First-principles data

1. TaNbV2N4 (space group Pm), -1.5% uniaxial strain along [100]: LDA D(E) averaged from about 0.4 eV below to about 0.4 eV above E_F 0.180 states/eV per atom
2. In2BAlN4 (space group I-4, tetragonal), (001) biaxial strain, ε = -2%: PBEsol out-of-plane strain normal to (001) 2.405 %
3. PbSnCl4, sheet, +4% uniaxial strain along a shortest lattice vector: PBE IP 6.78 eV
4. AuInO2 (space group P63/mmc): SevenNet-0 (machine-learned potential) E_form -1.02 eV atom⁻¹